Simulation summary

HSE06 run on YIrH6 (space group R-3m) finished: theoretical energy gap = 2.9 eV
DSH run on AgAl3Sb2Te2 (space group P-4m2) finished: theoretical energy gap = 1.7 eV
rev-vdW-DF2 run on wakefieldite (yttrium vanadate), under an applied pressure of 6 GPa finished: theoretical energy gap = 2.9 eV [experimental value: YVO4 (I41/amd) at ambient pressure: optical gap = 4.0 eV (approximate absorption edge)]
HSE06 run on Nb3Ga2 (space group P4/mbm) finished: theoretical energy gap = 0.0 eV
mBJ run on In6WO12 (space group R-3), uniaxial strain ε = -2.4% along [0001] finished: theoretical energy gap = 4.1 eV
HSE06 run on AlIn3N4 (space group P-43m) finished: theoretical energy gap = 1.5 eV
HISS run on Ba2Pb2SbSe2Br (space group I4/mmm) finished: theoretical energy gap = 0.9 eV
HISS run on Ga3AlNSbAs2 (space group Pm) finished: theoretical energy gap = 0.0 eV